* monoclinic zirconium dioxide, substitutional chlorine impurity at the oxygen site complexed with a substitutional tantalum impurity at the zirconium site, in its lowest form at each charge: DD-r2SCAN (remark: the supercell may bias an open shell's anisotropy; not checked against measurements) slope of the formation energy with tensile biaxial strain in the (001) plane (charge +1, Fermi level at the valence band top) -181 meV/%, slope of the formation energy with tensile strain under uniaxial stress along [100] (charge +1, Fermi level at the valence band top) 42 meV/%
* metathesis reaction VCl4 + Si2H6 → VHCl3 + SiH3SiH2Cl in the gas phase: r2SCAN-D4//ωB97X-D3(BJ) (remark: not checked against measurements) activation enthalpy at 298 K (from separated reactants, doublet path) 99.7 kJ/mol
* corundum (aluminum oxide), substitutional beryllium impurity at the aluminum site, charge 0, spin 1/2, about C1 symmetry, nucleus: O with 3 Al at 1.87 to 2.00 Å, with the most spin: HSE06 principal ¹⁷O hyperfine value (smallest in size) 68.2 MHz, principal ¹⁷O hyperfine value (middle in size) 68.4 MHz, principal ¹⁷O hyperfine value (largest in size) -292 MHz, core-polarization part of the isotropic ¹⁷O hyperfine coupling 101 MHz
* HfZrO4 (Pc), Ga on Hf's site next to Y on Hf's site, polar orthorhombic phase, Hf and Zr in alternate (001) planes, charge -1, spin 1/2, about C1 symmetry, nucleus: O with 1 Ga at 1.95 Å, 1 Zr at 2.27 Å and 1 Y at 2.52 Å, with the most spin: r2SCAN on HSE06 geometries (remark: a lower, rearranged state exists; in a test radical the isotropic part was over 25% off the all-electron value) isotropic ¹⁷O hyperfine coupling a -83.3 MHz, axial ¹⁷O hyperfine coupling b (A∥ = a + 2b) -95.9 MHz
* diamond cubic Si (Fd-3m), In on Si's site next to Se on Si's site, net spin 0 μB at charge +1 and 1 μB at charge 0: HISS (remark: such values missed their lab check) relaxation energy (charge +1, from the geometry of charge 0) 0.05 eV, Huang Rhys factor (charge +1, from the geometry of charge 0) 3.1, effective phonon energy (charge +1, along the +1/0 configuration coordinate) 18 meV, relaxation energy (charge 0, from the geometry of charge +1) 0.05 eV, Huang Rhys factor (charge 0, from the geometry of charge +1) 2.8, effective phonon energy (charge 0, along the +1/0 configuration coordinate) 16 meV
* bare Ru(0001), band of the bend of CH bonded to two C and Ru (mixed with the bend of CH bonded to two C; skeletal bend at CH bonded to two C and Ru; the 5th highest in wavenumber of 6 such; 2 modes per cell) at the reacting site before the step C5H5* + H* → CpH (earlier: CpH dissociates at a bond to H), 1.0 nm² cell: r2SCAN+rVV10 share of the named motion in the band 55 %
* ZnSe (F-43m) with 6.25% of the Zn atoms replaced by Na (1.4×10²¹ cm⁻³), periodic array of neutral dopants, at the undoped r2SCAN lattice, no spin-orbit coupling: HSE06 on r2SCAN geometries (remark: not checked against measurements) Fermi level below the valence band edge 0.198 eV, Fermi level below the conduction band edge 2.661 eV
* Al_5 on clean RuO2(110), lowest heaped or upright form: PBEsol (remark: the slab's magnetism may be an artefact) shortest Al-Al distance within the cluster 2.47 Å, shortest distance to a surface O atom 1.76 Å, net Hirshfeld spin moment on the cluster 0.0 μB, adhesion energy against the free cluster frozen in this shape (positive if bound) 14.32 eV
* reaction Rh(cod)(Cp)* → Rh(cyclo[CH2CH2CHCHCH2CHCHCH])(Cp)* + H* on Rh(211) precovered with 7.9 O per nm², 1.78 nm² cell, cod: 1,5-cyclooctadiene: optB88-vdW//rev-vdW-DF2 (remark: the same calculation in rev-vdW-DF2 missed its lab check on clean surfaces' barriers; the barrier may be too high, as the path starts above the reactants' lowest state; the layer rearranges into a higher form than its reference, and a lower one may exist) energy of the transition state relative to the gas-phase reactant -0.08 eV, energy of the transition state less that on the clean surface, both relative to the gas 2.47 eV
* aqueous-phase H2O2 oxidation of the Si-H bond in SiH(OH)2-H, 3 further explicit waters, etchant at 1 mol/L, one-step oxidation: r2SCAN-D4/SMD//B3LYP-D4 (remark: this method missed its lab check) Gibbs energy barrier at 25 °C (largest rise from the reactants or any minimum reached first) 83.7 kJ/mol, log10 of the Eyring rate per bond in s⁻¹ (25 °C, 1 mol/L of etchant) -1.9
* hydrogenated amorphous carbon (a-C:H, 36 at.% H, C96H54 cell), reaction C-C + HBr → C-Br + H-C of one molecule with one C-C bond, at one 1.58 Å bond picked for a low transition state, with the attacked C bonded to 1 H and 2 C, and the leaving C to 4 C at angles of 91°, 113° and 133° to the bond, with the molecule beside it, before it reacts: r2SCAN+rVV10 (remark: the glass is a bond-switching model) distance from the attacked C to the leaving C 1.58 Å, distance from the attacked C to the molecule's Br 3.88 Å, distance from the molecule's Br to the transferred H 1.44 Å, distance from the leaving C to the transferred H 4.92 Å
* the second transition state in the aqueous cleavage of the Si-N bond of Si(NH2)2(OH)-N(SiH3)2 (a cluster model of silicon nitride) by H2F3⁻, 3 further explicit waters, etchant at 1 mol/L, associative path; at this point: 2 H transfers: B3LYP-D4/C-PCM Si-N distance (bond to the leaving group) 1.751 Å, magnitude of the imaginary frequency 509 cm-1
* antipolar Pbca phase of Hf0.5Zr0.5O2 with Gd substituted on 12.5% of the cation sites and 3.12% of the O sites vacant for charge compensation, clamped to the polar phase's (001) plane at -2% biaxial strain, in its own lowest orientation, one quasi-random Hf14Zr14Gd4O62 cell: r2SCAN+rVV10 mean Bader charge of Gd 2.20 e, mean Bader charge of Hf 2.72 e, mean Bader charge of Zr 2.68 e, mean Bader charge of O -1.36 e
* As on Si's site near the interface of pseudomorphic Si0.75Ge0.25 on Si(001), 2.0 Å into the Si from interface 1, at a site bonded to 4 Si: HSE06 (remark: one site in one model; shallow levels aren't counted) stable charge across the gap of Si0.75Ge0.25 1 e
* the aqueous cleavage of the Hf-O bond of Hf(OH)3-OHf(OH)3 (a cluster model of HfO2) by water, no further explicit waters, etchant at 1 mol/L, hydrolysis: r2SCAN-D4/SMD//B3LYP-D4 (remark: this method missed its lab check; the metal has fewer neighbors than in many solids, so may react far more easily than its film; the metal may hold too few waters; ωB97M-V's barriers on metals are below measured ones; forms with a further bridge, which can be much lower, were left out) Gibbs energy barrier at 25 °C (largest rise from the reactants or any minimum reached first) 50.0 kJ/mol, log10 of the Eyring rate per bond in s⁻¹ (25 °C, in pure water) 4.0
* niobium trialuminide (I4/mmm, No. 139), osmium impurity atoms dissolved, rich limits set by the pure elements or spontaneous vacancies, ignoring other compounds: RPBE on r2SCAN geometries (remark: the same calculation in r2SCAN missed its lab check) equilibrium activation energy of diffusion by Al vacancies, from its most stable site (Nb-rich) 2.65 eV, equilibrium activation energy of diffusion by Al vacancies, from its most stable site (Al-rich) 5.03 eV